| formula | symmetry | system | method | remark | calculated energy gap [eV] |
|---|---|---|---|---|---|
| ZrCoSi | Pnma | (010) surface, 7.6 Å film | HSE06 hybrid DFT | - | 0.00 |
| Hf₄InSn | P4/mcc, No. 124 | (101) face, 6.5 Å thick film | HSEsol | - | 0.00 |
| Pd₄Au₃ | Immm, No. 71 | (010) face, 5.9 Å thick film | r2SCAN meta-GGA | - | 0.00 |
| BeCd4S5 | I-4 | - | GW (G0W0@PBEsol) | - | 2.41 |
| Pt₂Au | I4/mmm, No. 139 | (110) face, 9.9 Å thick film | vdW-DF-cx | - | 0.00 |
| Cd₂OS | Cmc2₁, No. 36 | (110) face, 10.5 Å thick film | HSE06 hybrid DFT | doubtful: the cells may differ in a second way, such as a distortion that only some of them made, so their differences needn't come from the stated change | 1.74 |
| Ir₂SbAsTe₂ | P2₁, No. 4 | - | r2SCAN0 | - | 2.11 |
| CoPt₂O₆ | P3̄1m, No. 162 | (112̄0) face, 10.2 Å thick film | r2SCAN meta-GGA | - | 0.00 |